Zn2Ru2CaB (space group P4/mmm) was studied in DFT (LDA), where its computed band gap equals 0.00 eV.
Within AM05, Ga3La2Ge (space group Pmm2) is found to have a computed band gap of 0.00 eV.
Within DD-RSH-CAM, HgGeF6 (space group R-3) is found to have a computed band gap of 8.63 eV.
BeZnS2 (space group P-4m2) (+3% biaxial strain in the (001) plane, other dimensions held) was studied in WC, where its computed band gap equals 3.02 eV.
Within DFT-HSE06, Pd3Cu (space group P4/mmm) is found to have a computed band gap of 0.00 eV.
Within optB88-vdW, Zr2Hf2CN3 (space group P3m1) is found to have a computed band gap of 0.00 eV.
TiNb2B6 (space group R-3m) was studied in SCAN+rVV10, where its computed band gap equals 0.00 eV.
Within DFT-HSE06, HgZnS2 (space group Pmn2_1) (under biaxial strain of -0.75% in the (001) plane) is found to have a computed band gap of 1.50 eV.
LaZn2Si2 (space group P4/mmm) was studied in DFT-HSE06, where its computed band gap equals 0.00 eV.
NiFe2Hf3 (space group P4/mmm) was studied in DFT-HSE06, where its computed band gap equals 0.00 eV.
Within optPBE-vdW, Ta2CN (space group P3m1) (under biaxial strain of -3% in the (0001) plane) is found to have a computed band gap of 0.00 eV.
KOsF6 (space group R-3) was studied in DFT-HSE06, where its computed band gap equals 3.63 eV.
AgScSrSe3 (space group Cmcm) was studied in DFT-PBEsol, where its computed band gap equals 0.82 eV.
PdNaCsH2 (space group I4mm) (under biaxial strain of +0.75% in the (001) plane) was studied in DFT-HSE06, where its computed band gap equals 0.85 eV.
Within DFT-PBEsol, SrLiP (space group Cmcm) is found to have a computed band gap of 1.20 eV.
Within HSEsol, Au5V (space group P2/m) (under biaxial strain of +0.75% in the (001) plane) is found to have a computed band gap of 0.00 eV.